Calculated properties

a mean-field microkinetic model on r2SCAN+rVV10//rev-vdW-DF2 (worse than guessing on published processes) predicts that thermal, non-plasma ALD of nickel films on Ni(111) from the amidinate Ni(Me-amd)2, NH₃ and H₂ in sequence (doses: 10 Pa for 2 s then 100 Pa for 10 s then 100 Pa for 10 s, with 5 s purges, Me-amd: N,N'-dimethylacetamidinate) (remark: this model missed its lab check; the model has no sink for the precursor's carbon, so any that stays limits growth; self-limited growth) has a net number of Ni atoms deposited per unit area per cycle at 300 °C of 0.59 atoms/nm² and a net number of Ni atoms deposited per unit area per cycle at 400 °C of 2.3 atoms/nm².
a mean-field microkinetic model on r2SCAN+rVV10//rev-vdW-DF2 (worse than guessing on published processes) gives thermal ALD of NiSi from sequential Ni(CH₂CHCH₂)₂ and then SiH₂Cl₂ pulses on mixed Ni/Si-terminated NiSi(010) (b < a < c axis setting) (doses: 10 Pa for 2 s then 100 Pa for 10 s, with 5 s purges) (remark: this model missed its lab check; growth from the precursor alone may be false; the precursor already loosens a ligand as it lands; the model has no sink for the precursor's carbon, so any that stays limits growth; saturation is unsure, as dense layers rebuild the surface; unlimited, CVD-like growth from an endless supply of gas, off the film's composition, with solid C favoured; the outcome rests on a by-product's vapour pressure, which is very unsure) a net number of Ni atoms deposited per unit area per cycle at 400 °C of 2200 atoms/nm² and a net number of Si atoms deposited per unit area per cycle at 400 °C of 26 atoms/nm².